Simulation summary

Crystal & Case & Method & Remark & Nonlocal vdW term of the adsorption energy [eV] \\
\hline
W(NtBu)2(NMe2)2 adsorbed on bare rutile SnO2(110) & coverage 0.58 per nm², intact & r2SCAN+rVV10 & partly dissociated, with a bond stretched by over 18%; the gap nearly closes, so it's sensitive to the cell and method & -1.19 \\